{"compound": "Co2(SO4)3", "space_group": "Pbcn", "method": "HSE06", "calculated least direct gap [eV]": 2.53}
{"compound": "ordered PtIn0.5Ga1.5", "space_group": "Pmc2_1", "method": "r2SCAN", "states at the Fermi level per eV per atom of its element (Pt 5d)": 0.24, "states at the Fermi level per eV per atom of its element (In 5s)": 0.10, "states at the Fermi level per eV per atom of its element (In 5p)": 0.21, "states at the Fermi level per eV per atom of its element (Ga 4s)": 0.11, "states at the Fermi level per eV per atom of its element (Ga 4p)": 0.22}
{"compound": "Cr2Cu3Sb4", "space_group": "P6_3/mmc", "method": "r2SCAN", "states at the Fermi level [per eV per atom]": 0.41}
{"compound": "Ca3CuAu", "space_group": "C2/m", "method": "r2SCAN", "absorption of a small sphere in water (400 to 700 nm) [μm²/μm³]": 53, "absorption of a small sphere in water (700 to 1350 nm) [μm²/μm³]": 5.1}
{"compound": "NaInSnSe4", "space_group": "I-4", "method": "r2SCAN + SOC", "valence split off energy [eV]": 0.36, "valence spin splitting [meV]": 36, "valence spin splitting coefficient α [eV Å]": 0.27, "conduction spin splitting [meV]": 0.00}
{"compound": "HfV2F8", "space_group": "C2/m", "method": "r2SCAN+U", "sizes of spin moments (with spin-orbit coupling, V) [μB]": 2.26}
{"compound": "germanium arsenide (GeAs)", "space_group": "R-3m", "method": "r2SCAN+rVV10", "reflectance (450 nm) [%]": 44, "reflectance (550 nm) [%]": 39, "reflectance (633 nm) [%]": 40, "reflectance (650 nm) [%]": 40}
{"compound": "LiPd2O4", "space_group": "Imma", "method": "r2SCAN", "nearest neighbours (Pd–O) [Å]": 2.01, "nearest neighbours (Li–O) [Å]": 2.03}
{"compound": "LaRhCuAl2", "space_group": "P4/nmm", "method": "r2SCAN", "field gradient Vzz (La) [×10²¹ V/m²]": -1.81, "field gradient's asymmetry (La)": 0.00, "quadrupole coupling size (La) [MHz]": 9.00, "highest NQR line (La) [MHz]": 1.93, "field gradient Vzz (Rh) [×10²¹ V/m²]": 9.07, "field gradient's asymmetry (Rh)": 0.00}
{"compound": "HfRh4Zn2Ge", "space_group": "P4/mmm", "method": "r2SCAN", "energy of formation [eV/atom]": -0.75}
{"compound": "CrFe", "space_group": "P4/nmm", "method": "r2SCAN", "wavelength (dip in reflectance) [nm]": 500, "reflectance (dip in reflectance) [%]": 55}
{"compound": "BaZnGa2Si", "space_group": "Imm2", "method": "r2SCAN", "field gradient Vzz (Ba) [×10²¹ V/m²]": 5.15, "field gradient's asymmetry (Ba)": 0.21, "quadrupole coupling size (Ba) [MHz]": 29.4, "highest NQR line (Ba) [MHz]": 14.8, "field gradient Vzz (Zn) [×10²¹ V/m²]": -2.93, "field gradient's asymmetry (Zn)": 0.12}